r2SCAN+rVV10//rev-vdW-DF2 gives SiH(CH₃)₃(ads) on Co(0001) (remark: the same calculation in rev-vdW-DF2 missed its lab check on binding energies; some starts fell apart, so it may be short-lived) a Gibbs free energy change on adsorption (harmonic) at 200 °C and 10 Pa of 0.62 eV, a Gibbs free energy change on adsorption (harmonic) at 300 °C and 10 Pa of 0.83 eV and a Gibbs free energy change on adsorption (harmonic) at 400 °C and 10 Pa of 1.04 eV. r2SCAN+rVV10//rev-vdW-DF2 predicts that MoOBr4 adsorbed on Si-terminated Mo3Si(110) (remark: the same calculation in rev-vdW-DF2 missed its lab check on binding energies) has a Gibbs free energy change on adsorption (harmonic) at 200 °C and 10 Pa of -2.57 eV, a Gibbs free energy change on adsorption (harmonic) at 300 °C and 10 Pa of -2.28 eV and a Gibbs free energy change on adsorption (harmonic) at 400 °C and 10 Pa of -2.00 eV. RPBE//rev-vdW-DF2 predicts that AlCl₂I on Al/Co-terminated CoAl(110) (remark: the same calculation in rev-vdW-DF2 missed its lab check on binding energies; a pose with a barely broken bond is lower; some starts fell apart, so it may be short-lived) has a Gibbs free energy change on adsorption (harmonic) at 200 °C and 10 Pa of -0.07 eV, a Gibbs free energy change on adsorption (harmonic) at 300 °C and 10 Pa of 0.18 eV and a Gibbs free energy change on adsorption (harmonic) at 400 °C and 10 Pa of 0.44 eV. r2SCAN+rVV10//rev-vdW-DF2 predicts that SiBr₂(ads) on Mo(110) (remark: the same calculation in rev-vdW-DF2 missed its lab check on binding energies; some starts fell apart, so it may be short-lived) has a Gibbs free energy change on adsorption (harmonic) at 200 °C and 10 Pa of -2.44 eV, a Gibbs free energy change on adsorption (harmonic) at 300 °C and 10 Pa of -2.19 eV and a Gibbs free energy change on adsorption (harmonic) at 400 °C and 10 Pa of -1.93 eV.